Computed values

NbPtGe (P21/m), (010) surface, 3.9 Å film | HSE03 | N(E) within ~0.2 eV of EF: 0.539 states/eV per atom
NiAuIn4 (P4/mmm, No. 123), (101) face, d_slab = 14.6 Å | hybrid DFT (HSE06) | N(E) within ~0.2 eV of EF: 0.368 states/eV per atom
CaRh2B2 (Fddd, No. 70), (010) face, d_slab = 9.2 Å | DFT (r2SCAN) | N(E) within ~0.2 eV of EF: 0.360 states/eV per atom
GaAl3N3As (P3m1, No. 156) | v2-sregTM | N(E) within ~0.2 eV of EF: 0.114 states/eV per atom
CaPdAuAg (I-4m2, No. 119) | r²SCAN+D3(BJ)+SOC | N(E) within ~0.2 eV of EF: 0.251 states/eV per atom | average Fermi velocity: 8.897 10⁵ m/s
IrBiSe (P21/c), (100) surface, 12.7 Å film | DFT-PBEsol | N(E) within ~0.2 eV of EF: 0.255 states/eV per atom
ScAgCuIn (F-43m), (110) surface, 9.2 Å film | hybrid DFT (HSE06) | N(E) within ~0.2 eV of EF: 0.376 states/eV per atom
Zr2ZnIn (Pmmm, No. 47) | WC | N(E) within ~0.2 eV of EF: 0.740 states/eV per atom | average Fermi velocity: 3.581 10⁵ m/s